Formula	Case	Method	Remark	Result
V_N + F near the Al2O3/GaN(0001) interface	depth 6.2 Å in the GaN, N-polar (000-1) face against Al2O3, interface 2	DFT (r2SCAN)	one site in one model; the same calculation in HSE06 missed its lab check	(+2/0) charge transition level above the VBM of GaN 2.04 eV
an N vacancy near the interface of SiO2 on GaN(1-100)	0.5 Å into the GaN from interface 1, at a site bonded to 3 Ga + 1 Si	DFT (r2SCAN)	one site in one model; one charge is only metastable; includes a wider rearrangement of the stack; the carrier is trapped on other atoms nearby; the same calculation in HSE06 missed its lab check	(0/-1) charge transition level above the VBM of GaN 2.40 eV
an O vacancy near the interface of HfO2 on GaN(0001)	0.8 Å into the amorphous HfO2 from interface 1, the Ga face, (0001), of GaN against HfO2	hybrid DFT (HSE06)	one site in one model; includes a wider rearrangement of the stack; a lower structure may be missing; this method missed its lab check	(+2/0) charge transition level above the VBM of GaN 2.02 eV
an N vacancy near the interface of Si3N4 on the polar faces of GaN	2.2 Å into the amorphous Si3N4 from interface 2, the N face, (000-1), of GaN against Si3N4, at a site bonded to 3 Si	DFT (r2SCAN)	one site in one model; a metastable level in HSE06; a nearby site is lower; a lower state of another sort isn't counted; its rebonding leaves an atom further out short of a bond; not converged with the cell's size; the same calculation in HSE06 missed its lab check	(+3/+2) charge transition level above the VBM of GaN 1.07 eV
V_Al near the interface of coherently strained Al0.25Ga0.75N on GaN(0001)	3.5 Å into Al0.25Ga0.75N from interface 2, the N-polarity (000-1) surface of GaN adjoining Al0.25Ga0.75N, 4 N first neighbours	DFT (r2SCAN)	one site in one model; the same calculation in HSE06 missed its lab check	(0/-1) charge transition level above the VBM of GaN 0.92 eV; (-1/-2) charge transition level above the VBM of GaN 1.31 eV; (-2/-3) charge transition level above the VBM of GaN 1.68 eV
Ga vacancy-3H complex in the near-interface region of Al2SiO5 on GaN(0001)	depth 3.5 Å in the GaN, Ga-polar (0001) face against Al2SiO5, interface 1	hybrid DFT (HSE06)	one site in one model; includes a wider rearrangement of the stack; an unsure charge correction; its depth differs with its charge; this method missed its lab check	(+6/+5) charge transition level above the VBM of GaN 0.74 eV; (+5/0) charge transition level above the VBM of GaN 0.93 eV
near-interface interstitial H atom in the pseudomorphic Al0.5Ga0.5N-on-GaN(0001) stack	0.1 Å into the Al0.5Ga0.5N from interface 2, the N face, (000-1), of GaN against Al0.5Ga0.5N, bonded to 1 Ga + 1 N at charge +1, bonded to 2 Al + 1 Ga at charge -1	DFT (r2SCAN)	one site in one model; the same calculation in HSE06 missed its lab check	(+1/-1) charge transition level above the VBM of GaN 2.10 eV